Calculations on Eu2GeSe4 (space group P21) with r2SCAN+U yield a T_CW of -4.1 K. Calculations on ScTi2Zn3 (space group P4/mmm) with r²SCAN yield a T_CW of 42 K, a maximum magnon velocity v_max of 43 km s⁻¹ and a minimum magnon velocity v_min of 31 km s⁻¹. With r²SCAN, we obtain for AlFeMn2 (space group P4mm, No. 99) a T_CW of -397 K. Calculations on FeSbO4 (space group Cmmm, No. 65) with r²SCAN yield a T_CW of -214 K. Calculations on Cr2CoSe3S (space group Cm, No. 8) with r²SCAN yield a T_CW of -322 K. Calculations on Ti2Cr3Co (space group R-3m) with r²SCAN yield a T_CW of -23 K. With r²SCAN, we obtain for MgScSi (space group Pnma, No. 62) a T_CW of 64 K. Calculations on Cr2CoSe4 (space group C2/m, No. 12) with r²SCAN yield a T_CW of -243 K.